{"compound": "CaNi5Sn", "space_group": "Pnma", "method": "r²SCAN", "heat of formation [eV per atom]": -0.17}
{"compound": "Ba2Au5In3", "space_group": "P-4m2", "method": "r²SCAN", "heat of formation [eV per atom]": -0.57}
{"compound": "Co(C4H6N8)(N3)2", "space_group": "P-1", "method": "r2SCAN+rVV10", "heat of formation [eV per atom]": 0.22}
{"compound": "B2Ir5La2", "space_group": "R-3m", "method": "r²SCAN", "heat of formation [eV per atom]": -0.77}
{"compound": "Tl3Y5", "space_group": "P6_3/mcm", "method": "r²SCAN", "heat of formation [eV per atom]": -0.47}
{"compound": "CoIrLaSi2", "space_group": "I-4m2", "method": "r²SCAN", "heat of formation [eV per atom]": -0.89}
{"compound": "Cu6ScZn6", "space_group": "Immm", "method": "r²SCAN", "heat of formation [eV per atom]": -0.17}
{"compound": "B2EuGa2O7", "space_group": "C2", "method": "r²SCAN", "heat of formation [eV per atom]": -2.50}
{"compound": "Bi4Ru", "space_group": "P4/nbm", "method": "r2SCAN+rVV10", "heat of formation [eV per atom]": 0.08}
{"compound": "C23H29O4P", "space_group": "P1", "method": "r2SCAN+rVV10", "heat of formation [eV per atom]": -0.22}
{"compound": "GeSi", "space_group": "P21", "method": "r²SCAN", "heat of formation [eV per atom]": 0.01}
{"compound": "neptunium(V) oxide", "space_group": "P2/c", "method": "r2SCAN+U", "heat of formation [eV per atom]": -3.23, "experiment": "formation enthalpy = -3.2021 eV/atom (single crystal, 298.15 K)"}
{"compound": "InIrSn2", "space_group": "Cmcm", "method": "r²SCAN", "heat of formation [eV per atom]": -0.16}
{"compound": "C9H12CuN4O4", "space_group": "P-1", "method": "r2SCAN+rVV10", "heat of formation [eV per atom]": -0.35}
{"compound": "C14H10IN", "space_group": "Cc", "method": "r2SCAN+rVV10", "heat of formation [eV per atom]": 0.05}
{"compound": "C8H6ClFO3", "space_group": "P2_1", "method": "r2SCAN+rVV10", "heat of formation [eV per atom]": -0.47}